First-principles data

At the DFT-PBEsol level, K2LiCoH6 (Fm-3m) shows a net magnetization of 0.00 μ_B/atom.
At the DFT-r2SCAN level, yttrium zirconium germanide (YZrGe) (I4/mmm, #139) shows a net magnetization of 0.25 μ_B/atom.
According to r2SCAN+rVV10, LaSiTe₃ (R3̄, #148) has a net magnetization of 0.00 μ_B/atom.
At the r2SCAN+D4 level, the Ti-Pt compound TiPt₂ (I4/mmm, #139) (remark: the magnetic order is undecided) shows a net magnetization of 0.21 μ_B/atom.
According to DFT-r2SCAN, CoNb3S6 (P6322) has a net magnetization of 0.24 μ_B/atom.
According to r2SCAN+rVV10, magnesium palladium iodide (MgPdI₄) (Cm, #8) has a net magnetization of 0.00 μ_B/atom.
At the r2SCAN+U+rVV10 level, cesium vanadium oxide (CsVO₂) (I4̄2d, #122) shows a net magnetization of 0.50 μ_B/atom.
At the DFT-PBE level, FeOCl·H₂O (P2₁, #4) shows a net magnetization of 0.00 μ_B/atom.